Simulation summary

Q: What does r2SCAN give for an O atom (bonded to 2 Ga and 1 Zn; 2.67 Å from the defect) at interstitial H (charge -1; as a hydroxyl; nearest metals Ga at 2.5 Å, Zn at 2.6 Å, Ga at 2.7 Å, Zn at 2.8 Å and Ga at 3.0 Å) in amorphous Ga-Zn oxide (Ga:Zn = 5:1) (remark: such values missed their lab check; a learned potential made the glass; metals trap two of the electrons)?
A: The quadrupole coupling C_Q of ¹⁷O is 4.89 MHz and the field-gradient asymmetry η is 0.50.

Task: estimate the r2SCAN+rVV10//rev-vdW-DF2 result for the reaction Ru(C2H5)Cp(CO)2* → Ru(C2H5)Cp(CO)* + CO* on Ru(10-15) precovered with 1.8 (Cp) per nm² (1.69 nm² cell) (remark: the same calculation in rev-vdW-DF2 missed its lab check on clean surfaces' barriers; it binds differently on the clean surface).
Answer: energy of the transition state less that on the clean surface, both relative to the gas 0.19 eV

Q: What does rev-vdW-DF2 give for the band of the umbrella of CH3 bonded to N (one mode per cell) at the reacting site after the step O-HfCl3* + MeNH2 → O-HfCl2(NHMe)* + HCl (earlier: HfCl4 binds at O-H and loses Cl as HCl) on α-cristobalite SiO2(101) with 4.9 single silanols per nm² (1.6 nm² cell) (remark: such values missed their lab check in r2SCAN+rVV10; the product may have lower forms)?
A: The harmonic wavenumber is 1406 cm-1.

Task: estimate the r2SCAN result for an In_Ge-Sb_Ge pair in diamond-cubic germanium in Fd-3m, cubic (at the measured lattice, charge 0, atom: In with 3 Ge at 2.54 Å and 1 Sb at 2.74 Å, part of the defect).
Answer: Bader charge of In (ground state) 0.39 e

Task: estimate the r2SCAN on HSE06 geometries result for an Al_Si-V_C pair in 3C-silicon carbide in F-43m, cubic (3C polytype, charge 0, spin 1/2, about Cs symmetry, nucleus: Si with 3 C at 1.86 to 1.91 Å, 3.22 Å from the atom with the most spin, mean of 2 alike).
Answer: net spin on the atom (in its Voronoi cell) 0.110 electrons

Q: What does PBEsol give for the band of the antisymmetric C-H stretch of CH3 bonded to N (4 modes per cell) at the reacting site after the step SiMe3* → SiMe2* + Me* (earlier: SiMe3(NMe2) dissociates at its bond to NMe2) on Al(111) with no preadsorbed species (cell area 1.1 nm²) (remark: the product may have lower forms)?
A: The mean length of the stretching bonds is 1.107 Å.

Q: What does LC-ωPBE-D3(BJ)/SMD//B3LYP-D4 give for aqueous H2O2/HCl oxidation of the Si-H bond, with Si(SiH3)F2-H as a cluster model of silicon (stepwise oxidation by 1 molar preassociated etchant with 3 added explicit waters) (remark: this method missed its lab check)?
A: The Gibbs energy of the reactant complex relative to the separated reactants (25 °C) is 19.4 kJ/mol, the Gibbs energy of the intermediate relative to the separated reactants (adduct, 25 °C) is 57.2 kJ/mol, the Gibbs energy of the second transition state relative to the separated reactants (Si-O forms, H-O forms, Si-H breaks, O-O breaks and H transfer, 25 °C) is 120.1 kJ/mol and the Gibbs energy of the product complex relative to the separated reactants (25 °C) is -452.1 kJ/mol.

Q: What does harmonic transition-state theory on optB88-vdW//rev-vdW-DF2 give for surface Al(CH3)3 splitting into Al(CH3)2 and CH3, all adsorbed, on Al/Ir-terminated IrAl(110) precovered with 2.9 CH2CHCH2 per nm² (surface cell area 1.02 nm²) (remark: the same calculation in rev-vdW-DF2 missed its lab check on clean surfaces' barriers; no saddle, as the path falls straight to the products)?
A: The log10 of the backward rate constant in s⁻¹ (300 °C, per site at unit coverages) is 5.4 and the log10 of the reaction probability per collision from the gas (300 °C, if the layer doesn't block it) is 0.0.

Q: What does LAK on r2SCAN geometries give for an O atom (bonded to 3 In and 1 Ga; 2.87 Å from the defect) at an O vacancy (charge +2; the missing O was bonded to 3 In; nearest metals In at 2.2 Å, In at 2.5 Å, In at 3.1 Å, Ga at 3.5 Å and In at 3.5 Å) in amorphous In-Ga-Zn oxide (In:Ga:Zn = 3:1:1) (remark: such values missed their lab check; a learned potential made the glass)?
A: The quadrupole coupling C_Q of ¹⁷O is -2.97 MHz.

Q: What does r2SCAN+rVV10 give for the ligand transfer F* + AlCl(CH3)2 → CH3* + AlFCl(CH3), which hands CH3 to a top Zn atom (originally bonded to 5 F; already with 1 CH3 in place of as many F) on ZnF2(110) (1.65 nm² cell) (remark: not checked against measurements; other bonds change too; the ligand ends on another atom)?
A: The reaction energy (from the separated reactants to the separated products) is 0.00 eV and the desorption energy of the gaseous product is 1.31 eV.

Q: What does HISS give for O interstitial in 4:1:1 (In:Ga:Zn) amorphous In-Ga-Zn oxide (at a site where it rests at charge 0 as a peroxide ion, with O bonded to Ga at 1.94 Å, Zn at 2.11 Å, In at 2.47 Å, and O bonded to In at 2.25 Å, In at 2.29 Å) (remark: a learned potential made the glass; not checked against measurements, and a related check on crystals missed; a single hole may be bound too weakly; one site in one model)?
A: The transition level below conduction band (0/-1) is 1.34 eV.

Q: What does LAK ΔSCF on r2SCAN geometries give for a metal with a share of the trapped electrons at an O vacancy holding one H (charge -1; with two electrons trapped on metals) in Ga2O3 in the amorphous phase (remark: not checked against measurements; a learned potential made the glass; without the cell's charged background, about 0.2 eV higher per unit of positive charge; some sites aren't minima in HSE06; some sites include a lasting rearrangement of the glass)?
A: The core-level Ga 2p binding-energy shift (relative to its element's mean in the defect-free film, mean over the 8 sites where it's bonded to 4 O) is -0.64 eV.

Q: What does CCSD(T)//ωB97X-D3(BJ) give for the homogeneous gas reaction in which RhF6 and GeH4 swap ligands to yield RhHF5 and GeH3F (remark: not checked against measurements; a large T1 diagnostic; a species has a lower, rearranged form)?
A: The reaction enthalpy at 298 K is -95.9 kJ/mol.

Q: What does ωB97X-D3(BJ) give for the exit-channel complex of the protolysis YCl3(g) + HI(g) → YCl2I(g) + HCl(g) (calculated as a singlet)?
A: The H-Cl distance (bond that the reaction forms) is 1.32 Å and the H-Cl Mayer bond order (bond that the reaction forms) is 0.84.

Task: estimate the RPBE at r2SCAN's lattice result for a B_Al-O_N pair in wurtzite aluminum nitride (q = 0, point group Cs).
Answer: mean distance from B to 3 N neighbours (for the defect's B) 1.591 Å and mean distance from O to 3 Al neighbours (for the defect's O) 1.833 Å

Task: estimate the HSE06 result for Mg-on-Ga substitutional defect near the amorphous HfO2/amorphous InGa3Zn2O8 heterointerface (layer: amorphous InGa3Zn2O8, distance from interface 2: 0.5 Å, bonded atoms: 4 O) (remark: one site in one model; a metastable level; involves a charge at which the stack's own anions bond to each other; this method missed its lab check; includes rebonding).
Answer: mass-weighted displacement ΔQ between the charge states (+1/0) 14.3 amu^½ Å

Task: estimate the PBEsol result for the germanium impurity atom on the (111) facet of copper in Fm-3m, cubic (fcc-site adsorption of atomic Ge on the terrace, line density 1 per 7.6 Å of step, non-reconstructed (332) vicinal face with close-packed B steps (triangular risers), 11.7 Å terrace width) (remark: not checked against measurements; on a coarse k-mesh).
Answer: energy above its best site as an adatom on the terrace 0.00 eV

Task: estimate the HSE06 result for an In_Ga-V_Ga pair in wurtzite gallium(III) nitride (charge -1, spin 1, about Cs symmetry, nucleus: Ga with 4 N at 1.85 to 1.98 Å, 3.3 Å from the atom with the most spin, mean of 2 alike).
Answer: quadrupole coupling eQVzz/h of ⁶⁹Ga -26.1 MHz, field-gradient asymmetry η 0.30, net spin on the atom (in its Voronoi cell) -0.001 electrons, net s spin on the atom (in its PAW sphere) -0.001 electrons, net p spin on the atom (in its PAW sphere) -0.001 electrons and net d spin on the atom (in its PAW sphere) 0.001 electrons

Q: What does r2SCAN on HSE06 geometries give for a S_O-F_i pair in monoclinic hafnia in P2_1/c, monoclinic (charge 0, spin 1/2, on the O site with 3 Hf at a mean 2.08 Å, about C1 symmetry, nucleus: S with 3 O at 2.24 to 2.53 Å, 4 Hf at 2.45 to 2.64 Å and 1 F at 2.54 Å, part of the defect and with the most spin) (remark: this charge is never the stable one)?
A: The quadrupole coupling eQVzz/h of ³³S is -27.9 MHz and the net spin on the atom (in its Voronoi cell) is 0.500 electrons.

Q: What does binary-encounter-Bethe (BEB) theory on G0W0 levels//ωB97X-D3(BJ) give for gaseous SeHPh (name: hydrido(phenyl)selenium) (remark: not checked against measurements)?
A: The total electron-impact ionization cross section at 10 eV is 0.556 Å², the total electron-impact ionization cross section at 12 eV is 1.65 Å², the total electron-impact ionization cross section at 15 eV is 3.95 Å², the total electron-impact ionization cross section at 20 eV is 8.09 Å², the total electron-impact ionization cross section at 30 eV is 13.8 Å² and the total electron-impact ionization cross section at 50 eV is 18.1 Å².

Q: What does DD-r2SCAN give for Ge on La's site next to Ge on La's site in hexagonal La2O3 in P-3m1 (in its lowest form at each charge) (remark: not checked against measurements)?
A: The lowest principal value of the elastic dipole (positive if it expands the crystal) (charge 0) is -18.3 eV, the middle principal value of the elastic dipole (positive if it expands the crystal) (charge 0) is -13.1 eV and the highest principal value of the elastic dipole (positive if it expands the crystal) (charge 0) is 2.2 eV.

Q: What does r2SCAN+rVV10 give for the etch step (*Si)2(*SiH)SiH + CF3(g) → (*Si)2(*SiH)Si• + CHF3(g) (CF3• taking H) on dimerized Si(100)-(2×1) with one terminal Si-H bond per dimer atom (1.18 nm² surface cell) (remark: so low a frequency is only rough)?
A: The lower bound on the transition state's imaginary frequency is 178 cm-1.

Task: estimate the PBEsol on r2SCAN+rVV10 geometries result for a slab model of the orthorhombic Pca21 Hf0.5Zr0.5O2 (100) surface (free-standing, 6 cation layers) (polar axis c, Hf and Zr in alternate planes, 1×2 cell, bare, doped with 1 La for Hf and 1 F for O per 51 Å² cell, dopants in the second cation layer at the face with the lower vacuum level before doping) (remark: the same calculation in r2SCAN+rVV10 missed its lab check).
Answer: segregation energy from the film's middle (negative if favorable) -0.589 eV per La

Q: What does transition-state theory with Eckart tunneling on PW6B95-D3(BJ)//ωB97X-D3(BJ) give for the gas-phase protolysis Ir(CH2CHCHCH2)Cp + N2H4 → Ir(CH2CHCHCH2)(NH2NH) + CpH (remark: the same calculation in ωB97M-V missed its lab check on rates)?
A: The log10 of the rate constant in cm³ molecule⁻¹ s⁻¹ (100 °C, high-pressure limit) is -36.3, the log10 of the rate constant in cm³ molecule⁻¹ s⁻¹ (200 °C, high-pressure limit) is -31.8, the log10 of the rate constant in cm³ molecule⁻¹ s⁻¹ (300 °C, high-pressure limit) is -28.8 and the log10 of the rate constant in cm³ molecule⁻¹ s⁻¹ (400 °C, high-pressure limit) is -26.7.